Computed values

Task: estimate the binary-encounter-Bethe (BEB) theory on G0W0 levels//ωB97X-D3(BJ) result for gaseous SbFBr (name: bromofluoroantimony) (remark: not checked against measurements).
Answer: total electron-impact ionization cross section at 10 eV 0.197 Å², total electron-impact ionization cross section at 12 eV 0.685 Å², total electron-impact ionization cross section at 15 eV 2.10 Å², total electron-impact ionization cross section at 20 eV 4.40 Å², total electron-impact ionization cross section at 30 eV 7.30 Å² and total electron-impact ionization cross section at 50 eV 9.34 Å²

Task: estimate the binary-encounter-Bethe (BEB) theory on Hartree-Fock orbitals with an ωB97M-V threshold result for gaseous TaCl4(Me-amd) (name: tetrachloro(N,N'-dimethylacetamidinato)tantalum) (remark: not checked against measurements).
Answer: total electron-impact ionization cross section at 10 eV 0.174 Å², total electron-impact ionization cross section at 12 eV 0.592 Å², total electron-impact ionization cross section at 15 eV 3.25 Å², total electron-impact ionization cross section at 20 eV 9.67 Å², total electron-impact ionization cross section at 30 eV 19.1 Å² and total electron-impact ionization cross section at 50 eV 27.1 Å²

Task: estimate the binary-encounter-Bethe (BEB) theory on G0W0 levels//ωB97X-D3(BJ) result for gaseous Zr(SiMe3)Cl3 (name: trichloro(trimethylsilyl)zirconium) (remark: not checked against measurements).
Answer: total electron-impact ionization cross section at 10 eV 0.284 Å², total electron-impact ionization cross section at 12 eV 0.921 Å², total electron-impact ionization cross section at 15 eV 4.40 Å², total electron-impact ionization cross section at 20 eV 11.5 Å², total electron-impact ionization cross section at 30 eV 20.5 Å² and total electron-impact ionization cross section at 50 eV 27.2 Å²

Task: estimate the binary-encounter-Bethe (BEB) theory on G0W0 levels//ωB97X-D3(BJ) result for gaseous SbCl3(NMe3) (name: trichloro(trimethylamine)antimony) (remark: not checked against measurements).
Answer: total electron-impact ionization cross section at 10 eV 0.108 Å², total electron-impact ionization cross section at 12 eV 1.03 Å², total electron-impact ionization cross section at 15 eV 4.25 Å², total electron-impact ionization cross section at 20 eV 10.5 Å², total electron-impact ionization cross section at 30 eV 19.0 Å² and total electron-impact ionization cross section at 50 eV 25.6 Å²

Q: What does binary-encounter-Bethe (BEB) theory on G0W0 levels//ωB97X-D3(BJ) give for gaseous InMe3 (name: trimethylindium (TMIn)) (remark: not checked against measurements)?
A: The total electron-impact ionization cross section at 10 eV is 0.234 Å², the total electron-impact ionization cross section at 12 eV is 0.878 Å², the total electron-impact ionization cross section at 15 eV is 2.46 Å², the total electron-impact ionization cross section at 20 eV is 5.81 Å², the total electron-impact ionization cross section at 30 eV is 10.4 Å² and the total electron-impact ionization cross section at 50 eV is 14.1 Å².

Task: estimate the binary-encounter-Bethe (BEB) theory on G0W0 levels//ωB97X-D3(BJ) result for gaseous SiHCl (name: chlorosilylene) (remark: not checked against measurements).
Answer: total electron-impact ionization cross section at 10 eV 0.0896 Å², total electron-impact ionization cross section at 12 eV 0.523 Å², total electron-impact ionization cross section at 15 eV 1.68 Å², total electron-impact ionization cross section at 20 eV 3.65 Å², total electron-impact ionization cross section at 30 eV 6.05 Å² and total electron-impact ionization cross section at 50 eV 7.55 Å²

Q: What does binary-encounter-Bethe (BEB) theory on G0W0 levels//ωB97X-D3(BJ) give for gaseous YCl2(SMe) (name: dichloro(methanethiolato)yttrium) (remark: not checked against measurements)?
A: The total electron-impact ionization cross section at 10 eV is 0.109 Å², the total electron-impact ionization cross section at 12 eV is 0.932 Å², the total electron-impact ionization cross section at 15 eV is 3.87 Å², the total electron-impact ionization cross section at 20 eV is 8.42 Å², the total electron-impact ionization cross section at 30 eV is 14.1 Å² and the total electron-impact ionization cross section at 50 eV is 18.1 Å².

Q: What does binary-encounter-Bethe (BEB) theory on G0W0 levels//ωB97X-D3(BJ) give for gaseous WCl5(thf) (name: pentachloro(tetrahydrofuran)tungsten) (remark: not checked against measurements)?
A: The total electron-impact ionization cross section at 10 eV is 0.163 Å², the total electron-impact ionization cross section at 12 eV is 1.23 Å², the total electron-impact ionization cross section at 15 eV is 5.49 Å², the total electron-impact ionization cross section at 20 eV is 13.7 Å², the total electron-impact ionization cross section at 30 eV is 24.9 Å² and the total electron-impact ionization cross section at 50 eV is 33.7 Å².

Task: estimate the binary-encounter-Bethe (BEB) theory on Hartree-Fock orbitals with an ωB97M-V threshold result for gaseous CoCl2(NCMe) (name: (acetonitrile)dichlorocobalt) (remark: not checked against measurements).
Answer: total electron-impact ionization cross section at 10 eV 0.0261 Å²

Q: What does binary-encounter-Bethe (BEB) theory on G0W0 levels//ωB97X-D3(BJ) give for gaseous BH2Ph (name: phenylborane) (remark: not checked against measurements)?
A: The total electron-impact ionization cross section at 10 eV is 0.143 Å², the total electron-impact ionization cross section at 12 eV is 0.818 Å², the total electron-impact ionization cross section at 15 eV is 2.67 Å², the total electron-impact ionization cross section at 20 eV is 6.32 Å², the total electron-impact ionization cross section at 30 eV is 11.7 Å² and the total electron-impact ionization cross section at 50 eV is 15.8 Å².

Task: estimate the binary-encounter-Bethe (BEB) theory on G0W0 levels//ωB97X-D3(BJ) result for gaseous TeH(NMe2) (name: (dimethylamido)hydridotellurium) (remark: not checked against measurements).
Answer: total electron-impact ionization cross section at 10 eV 0.714 Å², total electron-impact ionization cross section at 12 eV 1.73 Å², total electron-impact ionization cross section at 15 eV 3.51 Å², total electron-impact ionization cross section at 20 eV 6.77 Å², total electron-impact ionization cross section at 30 eV 11.1 Å² and total electron-impact ionization cross section at 50 eV 14.1 Å²

Q: What does binary-encounter-Bethe (BEB) theory on G0W0 levels//ωB97X-D3(BJ) give for gaseous V(OH)(OEt)3 (name: triethoxo(hydroxo)vanadium) (remark: not checked against measurements)?
A: The total electron-impact ionization cross section at 10 eV is 0.0751 Å², the total electron-impact ionization cross section at 12 eV is 0.734 Å², the total electron-impact ionization cross section at 15 eV is 3.23 Å², the total electron-impact ionization cross section at 20 eV is 9.26 Å², the total electron-impact ionization cross section at 30 eV is 18.4 Å² and the total electron-impact ionization cross section at 50 eV is 26.5 Å².

Q: What does binary-encounter-Bethe (BEB) theory on G0W0 levels//ωB97X-D3(BJ) give for gaseous BiH (name: bismuth monohydride) (remark: not checked against measurements)?
A: The total electron-impact ionization cross section at 10 eV is 0.544 Å², the total electron-impact ionization cross section at 12 eV is 1.40 Å², the total electron-impact ionization cross section at 15 eV is 2.65 Å², the total electron-impact ionization cross section at 20 eV is 4.07 Å², the total electron-impact ionization cross section at 30 eV is 5.54 Å² and the total electron-impact ionization cross section at 50 eV is 6.00 Å².

Task: estimate the binary-encounter-Bethe (BEB) theory on G0W0 levels//ωB97X-D3(BJ) result for gaseous APTES (name: (3-aminopropyl)triethoxysilane) (remark: not checked against measurements).
Answer: total electron-impact ionization cross section at 10 eV 0.120 Å², total electron-impact ionization cross section at 12 eV 0.892 Å², total electron-impact ionization cross section at 15 eV 4.15 Å², total electron-impact ionization cross section at 20 eV 12.0 Å², total electron-impact ionization cross section at 30 eV 24.1 Å² and total electron-impact ionization cross section at 50 eV 34.5 Å²

Q: What does binary-encounter-Bethe (BEB) theory on G0W0 levels//ωB97X-D3(BJ) give for gaseous Ta(O)H2 (name: dihydridooxotantalum) (remark: not checked against measurements)?
A: The total electron-impact ionization cross section at 10 eV is 0.164 Å², the total electron-impact ionization cross section at 12 eV is 0.459 Å², the total electron-impact ionization cross section at 15 eV is 1.67 Å², the total electron-impact ionization cross section at 20 eV is 3.57 Å², the total electron-impact ionization cross section at 30 eV is 5.78 Å² and the total electron-impact ionization cross section at 50 eV is 7.34 Å².

Q: What does binary-encounter-Bethe (BEB) theory on G0W0 levels//ωB97X-D3(BJ) give for gaseous Ge(OMe)3 (name: trimethoxogermanium) (remark: not checked against measurements)?
A: The total electron-impact ionization cross section at 10 eV is 0.113 Å², the total electron-impact ionization cross section at 12 eV is 0.610 Å², the total electron-impact ionization cross section at 15 eV is 2.12 Å², the total electron-impact ionization cross section at 20 eV is 5.81 Å², the total electron-impact ionization cross section at 30 eV is 11.4 Å² and the total electron-impact ionization cross section at 50 eV is 16.4 Å².

Q: What does binary-encounter-Bethe (BEB) theory on G0W0 levels//ωB97X-D3(BJ) give for gaseous PtCl(CO)2 (name: dicarbonylchloroplatinum) (remark: not checked against measurements)?
A: The total electron-impact ionization cross section at 10 eV is 0.0935 Å², the total electron-impact ionization cross section at 12 eV is 0.826 Å², the total electron-impact ionization cross section at 15 eV is 2.66 Å², the total electron-impact ionization cross section at 20 eV is 5.67 Å², the total electron-impact ionization cross section at 30 eV is 10.4 Å² and the total electron-impact ionization cross section at 50 eV is 14.5 Å².

Q: What does binary-encounter-Bethe (BEB) theory on G0W0 levels//ωB97X-D3(BJ) give for gaseous SbH2(tBu) (name: (tert-butyl)dihydridoantimony) (remark: not checked against measurements)?
A: The total electron-impact ionization cross section at 10 eV is 0.284 Å², the total electron-impact ionization cross section at 12 eV is 1.06 Å², the total electron-impact ionization cross section at 15 eV is 3.23 Å², the total electron-impact ionization cross section at 20 eV is 7.48 Å², the total electron-impact ionization cross section at 30 eV is 13.2 Å² and the total electron-impact ionization cross section at 50 eV is 17.2 Å².

Task: estimate the binary-encounter-Bethe (BEB) theory on G0W0 levels//ωB97X-D3(BJ) result for gaseous In(SiH3)3 (name: tris(silyl)indium) (remark: not checked against measurements).
Answer: total electron-impact ionization cross section at 10 eV 0.470 Å², total electron-impact ionization cross section at 12 eV 1.43 Å², total electron-impact ionization cross section at 15 eV 4.52 Å², total electron-impact ionization cross section at 20 eV 9.42 Å², total electron-impact ionization cross section at 30 eV 15.4 Å² and total electron-impact ionization cross section at 50 eV 19.0 Å²

Q: What does binary-encounter-Bethe (BEB) theory on G0W0 levels//ωB97X-D3(BJ) give for gaseous CH2C≡CH (name: propargyl radical) (remark: not checked against measurements)?
A: The total electron-impact ionization cross section at 10 eV is 0.113 Å², the total electron-impact ionization cross section at 12 eV is 0.461 Å², the total electron-impact ionization cross section at 15 eV is 1.28 Å², the total electron-impact ionization cross section at 20 eV is 2.76 Å², the total electron-impact ionization cross section at 30 eV is 5.00 Å² and the total electron-impact ionization cross section at 50 eV is 6.79 Å².

Q: What does binary-encounter-Bethe (BEB) theory on G0W0 levels//ωB97X-D3(BJ) give for gaseous BeCl (name: beryllium monochloride) (remark: not checked against measurements)?
A: The total electron-impact ionization cross section at 10 eV is 0.152 Å², the total electron-impact ionization cross section at 12 eV is 0.413 Å², the total electron-impact ionization cross section at 15 eV is 1.24 Å², the total electron-impact ionization cross section at 20 eV is 2.70 Å², the total electron-impact ionization cross section at 30 eV is 4.38 Å² and the total electron-impact ionization cross section at 50 eV is 5.48 Å².

Q: What does binary-encounter-Bethe (BEB) theory on G0W0 levels//ωB97X-D3(BJ) give for gaseous YO(OH) (name: hydroxooxoyttrium) (remark: not checked against measurements)?
A: The total electron-impact ionization cross section at 10 eV is 0.395 Å², the total electron-impact ionization cross section at 12 eV is 1.35 Å², the total electron-impact ionization cross section at 15 eV is 2.80 Å², the total electron-impact ionization cross section at 20 eV is 4.79 Å², the total electron-impact ionization cross section at 30 eV is 7.18 Å² and the total electron-impact ionization cross section at 50 eV is 9.35 Å².

Task: estimate the binary-encounter-Bethe (BEB) theory on Hartree-Fock orbitals with an ωB97M-V threshold result for gaseous As(NHMe)3 (name: tris(methylamino)arsine) (remark: not checked against measurements).
Answer: total electron-impact ionization cross section at 10 eV 0.419 Å², total electron-impact ionization cross section at 12 eV 1.22 Å², total electron-impact ionization cross section at 15 eV 2.90 Å², total electron-impact ionization cross section at 20 eV 6.81 Å², total electron-impact ionization cross section at 30 eV 12.8 Å² and total electron-impact ionization cross section at 50 eV 17.9 Å²

Task: estimate the binary-encounter-Bethe (BEB) theory on Hartree-Fock orbitals with an ωB97M-V threshold result for gaseous Ti(OMe)3(OSiMe3) (name: trimethoxo(trimethylsiloxo)titanium) (remark: not checked against measurements).
Answer: total electron-impact ionization cross section at 10 eV 0.0867 Å², total electron-impact ionization cross section at 12 eV 0.631 Å², total electron-impact ionization cross section at 15 eV 2.62 Å², total electron-impact ionization cross section at 20 eV 8.47 Å², total electron-impact ionization cross section at 30 eV 17.8 Å² and total electron-impact ionization cross section at 50 eV 26.1 Å²

Q: What does binary-encounter-Bethe (BEB) theory on G0W0 levels//ωB97X-D3(BJ) give for gaseous AlCl2(NHtBu) (name: (tert-butylamido)dichloroaluminium) (remark: not checked against measurements)?
A: The total electron-impact ionization cross section at 10 eV is 0.0582 Å², the total electron-impact ionization cross section at 12 eV is 0.366 Å², the total electron-impact ionization cross section at 15 eV is 2.80 Å², the total electron-impact ionization cross section at 20 eV is 8.33 Å², the total electron-impact ionization cross section at 30 eV is 16.0 Å² and the total electron-impact ionization cross section at 50 eV is 22.1 Å².

Q: What does binary-encounter-Bethe (BEB) theory on G0W0 levels//ωB97X-D3(BJ) give for gaseous TeMeBr (name: bromo(methyl)tellurium) (remark: not checked against measurements)?
A: The total electron-impact ionization cross section at 10 eV is 0.627 Å², the total electron-impact ionization cross section at 12 eV is 1.65 Å², the total electron-impact ionization cross section at 15 eV is 3.83 Å², the total electron-impact ionization cross section at 20 eV is 7.08 Å², the total electron-impact ionization cross section at 30 eV is 11.0 Å² and the total electron-impact ionization cross section at 50 eV is 13.3 Å².

Task: estimate the binary-encounter-Bethe (BEB) theory on G0W0 levels//ωB97X-D3(BJ) result for gaseous V(NtBu)Br3 (name: tribromo(tert-butylimido)vanadium) (remark: not checked against measurements).
Answer: total electron-impact ionization cross section at 10 eV 0.0243 Å², total electron-impact ionization cross section at 12 eV 1.28 Å², total electron-impact ionization cross section at 15 eV 5.31 Å², total electron-impact ionization cross section at 20 eV 12.3 Å², total electron-impact ionization cross section at 30 eV 21.4 Å² and total electron-impact ionization cross section at 50 eV 28.4 Å²

Q: What does binary-encounter-Bethe (BEB) theory on Hartree-Fock orbitals with an ωB97M-V threshold give for gaseous MoF2(NH2) (name: amidodifluoromolybdenum) (remark: not checked against measurements)?
A: The total electron-impact ionization cross section at 10 eV is 0.0558 Å² and the total electron-impact ionization cross section at 12 eV is 0.230 Å².

Task: estimate the binary-encounter-Bethe (BEB) theory on G0W0 levels//ωB97X-D3(BJ) result for gaseous Al(vinyl)Cl (name: chloro(vinyl)aluminium) (remark: not checked against measurements).
Answer: total electron-impact ionization cross section at 10 eV 0.279 Å², total electron-impact ionization cross section at 12 eV 0.814 Å², total electron-impact ionization cross section at 15 eV 2.57 Å², total electron-impact ionization cross section at 20 eV 5.50 Å², total electron-impact ionization cross section at 30 eV 9.25 Å² and total electron-impact ionization cross section at 50 eV 11.8 Å²

Task: estimate the binary-encounter-Bethe (BEB) theory on Hartree-Fock orbitals with an ωB97M-V threshold result for gaseous Ru(allyl)2(CO)2 (name: bis(allyl)dicarbonylruthenium) (remark: not checked against measurements).
Answer: total electron-impact ionization cross section at 10 eV 0.497 Å² and total electron-impact ionization cross section at 12 eV 1.65 Å²

Q: What does binary-encounter-Bethe (BEB) theory on G0W0 levels//ωB97X-D3(BJ) give for gaseous LuOCl (name: chlorooxolutetium) (remark: not checked against measurements)?
A: The total electron-impact ionization cross section at 10 eV is 0.0786 Å², the total electron-impact ionization cross section at 12 eV is 0.774 Å², the total electron-impact ionization cross section at 15 eV is 2.42 Å², the total electron-impact ionization cross section at 20 eV is 4.67 Å², the total electron-impact ionization cross section at 30 eV is 7.48 Å² and the total electron-impact ionization cross section at 50 eV is 9.82 Å².

Task: estimate the binary-encounter-Bethe (BEB) theory on G0W0 levels//ωB97X-D3(BJ) result for gaseous SnH2I (name: dihydridoiodotin) (remark: not checked against measurements).
Answer: total electron-impact ionization cross section at 10 eV 0.288 Å², total electron-impact ionization cross section at 12 eV 1.50 Å², total electron-impact ionization cross section at 15 eV 3.76 Å², total electron-impact ionization cross section at 20 eV 6.66 Å², total electron-impact ionization cross section at 30 eV 9.81 Å² and total electron-impact ionization cross section at 50 eV 11.2 Å²